DFT results

A Si atom (in C8H20N2Si; bonded to H and 2 N, and to 2 Mo of the surface) of reacted SiH2(NEt2)2 (split into C8H21N2Si (on Mo) and H (on Mo)) on adsorbate-free Mo(110) (coverage 0.65 per nm²) was studied in RPBE ΔSCF on r2SCAN+rVV10 geometries (remark: its lab check passed, but had no case like this; other products may be lower), where its core-level Si 2p3/2 binding energy (from the Fermi level, calibrated to one measured line) equals 100.58 eV.

The point defect Ca_C in zinc-blende SiC (charge +2, Ca relaxed off the site, no free-carrier scattering, 1e20 defects/cm³) was studied in PBEsol (partly with r2SCAN force constants) + T-matrix and Boltzmann transport (remark: the same calculation in r2SCAN missed its lab check on dopants that give free carriers; the defect's scattering is probably a little low; may not be converged in the phonon mesh; from a small supercell, whose images affect the defect strongly), where its lattice thermal conductivity at 300 K (with only the defect's force-constant change) equals 181 W/(m K).

Within DFT (PBEsol), Rh randomly substituted for Cu in CuAl₂ in I4/mcm (11.9 per 100 lattice sites, or 36% of the Cu sites) is found to have a typical distance from Rh to the nearest Rh of 3.74 Å, a typical distance from Rh to the nearest Cu of 2.49 Å, a typical distance from Rh to the nearest Al of 2.52 Å, a typical distance from Cu to the nearest Cu of 2.39 Å, a typical distance from Cu to the nearest Al of 2.53 Å and a typical distance from Al to the nearest Al of 2.75 Å.

One impact of a neutral 75 eV Ar atom on Si(100)-(2×1), with one F on each dimer atom (incident along the normal, aimed at a point 0.1 Å from the middle of the widest gap between the top atoms, on a line that passes 1.89 Å from Si 1.2 Å below the top and 0.15 Å from Si 2.5 Å below the top, slab at 0 K, depths below the host's highest atom, negative above it) was studied in r2SCAN molecular dynamics (remark: one trajectory, not a mean), where its kinetic energy of the slab (at 504.9 fs) equals 3.53 eV.

NH₂/H-terminated GaN(101̄0) (NH₂ on every top Ga, H on every top N) with 6.1 HF nm⁻² adsorbed (0.99 nm² cell) was studied in r2SCAN+rVV10 (remark: from a provisional projection), where its mean F-Ga ICOHP (added F bonded to 1 Ga) equals -6.01 eV and its mean F-Ga bond order ICOBI (added F bonded to 1 Ga) equals 0.53.

Within r2SCAN meta-GGA, Zn at the coincidence interface of Ir(111) with Ti-terminated TiN(111) (substituting on the most open Ir site, one solute atom per 1.02 nm², matched at 16:13 surface cells, rotated by 13.9°, TiN strained by 0.8% and 0.8%) (remark: not checked against measurements; an idealized interface, with no sites tried inside the TiN) is found to have a segregation energy from a substitutional site in bulk Ir (negative if bound) of 0.32 eV.

Within HSE06 on r2SCAN geometries, heavily germanium-doped BAs (F-43m, 2.3×10²¹ dopant atoms/cm³ on 6.25% of the arsenic sites) (periodic array of neutral dopants, at the undoped r2SCAN lattice, no spin-orbit coupling) (remark: not checked against measurements) is found to have a shift of the valence band edge on doping (aligned at the host's cores) of 0.324 eV, a spectral weight kept by the valence band edge of 96 %, a share of the valence band edge on Ge of 6.6 %, a shift of the conduction band edge on doping (aligned at the host's cores) of 0.150 eV, a spectral weight kept by the conduction band edge of 99 % and a share of the conduction band edge on Ge of 2.6 %.

the reaction Ni(CH2CHCH2)Cp(g) → Ni(s) + 11/2 C(s) + 5/2 CH4(g) was studied in r2SCAN+rVV10//rev-vdW-DF2 (remark: this method missed its lab check, putting depositions too far uphill), where its electronic reaction energy equals -4.53 eV, its reaction free energy with each gas at 1 bar (200 °C) equals -5.25 eV, its reaction free energy with each gas at 1 bar (300 °C) equals -5.39 eV and its reaction free energy with each gas at 1 bar (400 °C) equals -5.52 eV.